DFT results

O vacancy with an extra NH near the interface between amorphous InGaZnO₄ and its amorphous SiO₂ overlayer (structural model 2), d_int = 0.5 Å (in a-InGaZnO₄, from interface #2); hybrid DFT (HSE06) (remark: one site in one model; the defect moves or rebonds away from this site; a lower structure may be missing; the passivant doesn't stay bonded at the defect; not checked against measurements); binding energy (positive if bound) relative to a free NH radical (charge +2 before and after) 1.75 eV; binding energy (positive if bound) relative to a free NH radical (Fermi level at the VBM of amorphous InGaZnO4) 1.75 eV
an O vacancy with added NH near the interface of amorphous Al2O3 on amorphous InGaZnO4, 1.5 Å into the amorphous InGaZnO4 from interface 1; hybrid DFT (HSE06) (remark: one site in one model; the carrier is trapped on other atoms nearby; not checked against measurements); binding energy (positive if bound) relative to a free NH radical (charge +1 before and after) 3.09 eV; binding energy (positive if bound) relative to a free NH radical (charge 0 before and after) 4.58 eV
regular Si-Si bond with added NH near the interface of SiO2 on Si(001) (model 2), in the silicon, 1.9 Å away from interface 1; HISS (remark: one site in one model; a lower structure may be missing; not checked against measurements); binding energy (positive if bound) relative to a free NH radical (charge 0 before and after) 5.39 eV; binding energy (positive if bound) relative to a free NH radical (Fermi level at the VBM of Si) 5.39 eV; binding energy (positive if bound) relative to a free NH radical (Fermi level at mid-gap of Si) 5.39 eV; binding energy (positive if bound) relative to a free NH radical (Fermi level at the CBM of Si) 5.39 eV
O-vacancy defect with NH added, near the a-Al₂O₃/a-InGa₃Zn₂O₈ heterointerface, d_int = 0.3 Å (in a-InGa₃Zn₂O₈, from interface #1); hybrid DFT (HSE06) (remark: one site in one model; includes a wider rearrangement of the stack; a lower structure may be missing; the passivant doesn't stay bonded at the defect; not checked against measurements); binding energy (positive if bound) relative to a free NH radical (charge +2 before and after) 0.28 eV; binding energy (positive if bound) relative to a free NH radical (Fermi level at the VBM of amorphous InGa3Zn2O8) 0.28 eV
an O vacancy with added NH near the interface of amorphous HfO2 on amorphous InGaZn4O7, 0.2 Å into the amorphous HfO2 from interface 1; hybrid DFT (HSE06) (remark: one site in one model; the defect moves or rebonds away from this site; a lower structure may be missing; not checked against measurements); binding energy (positive if bound) relative to a free NH radical (Fermi level at the CBM of amorphous InGaZn4O7) 2.08 eV
O-vacancy defect with NH added, near the a-Al₂O₃/a-InGaZn₄O₇ heterointerface, d_int = 0.1 Å (in a-Al₂O₃, from interface #1); DFT (r2SCAN) (remark: one site in one model; a nearby site is lower; a lower state of another sort isn't counted; a lower structure may be missing; the passivant doesn't stay bonded at the defect; not checked against measurements); binding energy (positive if bound) relative to a free NH radical (Fermi level at mid-gap of amorphous InGaZn4O7) 3.15 eV; binding energy (positive if bound) relative to a free NH radical (Fermi level at the CBM of amorphous InGaZn4O7) 4.47 eV
an O vacancy with added NH near the interface of amorphous Al2O3 on bixbyite In2O3(001), 0.1 Å into the amorphous Al2O3 from interface 1; hybrid DFT (HSE06) (remark: one site in one model; includes a wider rearrangement of the stack; not checked against measurements); binding energy (positive if bound) relative to a free NH radical (charge +1 before and after) 2.76 eV; binding energy (positive if bound) relative to a free NH radical (charge 0 before and after) 4.09 eV
O-vacancy defect with NH added, near the a-HfO₂/a-In₂O₃ heterointerface, d_int = 1.3 Å (in a-In₂O₃, from interface #1); HISS (remark: one site in one model; a nearby site is lower; a lower state of another sort isn't counted; a lower structure may be missing; the passivant doesn't stay bonded at the defect; includes a wider rearrangement of the stack; not checked against measurements); binding energy (positive if bound) relative to a free NH radical (Fermi level at the VBM of amorphous In2O3) 6.36 eV; binding energy (positive if bound) relative to a free NH radical (Fermi level at mid-gap of amorphous In2O3) 3.40 eV